Calculated properties

Cd2Zn3Te5 (space group R3m), neutral Zn-on-Te antisite (site 4 of 5), 40-atom cell, from the pure elements | r²SCAN (remark: doubtful) | formation enthalpy 3.56 eV
tetragonal In2SnTe (space group #122), neutral tin antisite on the tellurium site (SnTe), 32-atom supercell, elemental reference states | HSE (remark: doubtful: it includes the strain energy of another functional's geometry) | formation enthalpy 1.87 eV
ScZrCu10 (space group Pmmm), neutral B interstitial, 24-atom cell, from the pure elements | AM05 (remark: doubtful: it includes the strain energy of another functional's geometry) | formation enthalpy 0.36 eV
hexagonal SrPtGa (space group #187), neutral nitrogen at an interstitial site (N_i), 24-atom supercell, elemental reference states | GGA-PBEsol (remark: doubtful) | formation enthalpy -0.45 eV
Ca3Y3AgS8 (space group R-3m), neutral S vacancy (6-fold site), 30-atom cell, from the pure elements | HSE | formation enthalpy 4.99 eV
tetragonal CaYPd5Si2 (space group #123), neutral palladium vacancy defect (VPd) (12-fold site), 36-atom supercell, elemental reference states | PET-OMAD-S (machine-learned potential) | formation enthalpy 1.76 eV
tetragonal Sr2MgIn7 (space group #115), neutral strontium antisite on the magnesium site (SrMg), 40-atom supercell, elemental reference states | GGA-PBEsol | formation enthalpy 0.41 eV
tetragonal La8SiBi5 (space group #82), neutral interstitial silicon (Si_i), 28-atom supercell, elemental reference states | r²SCAN | formation enthalpy -0.26 eV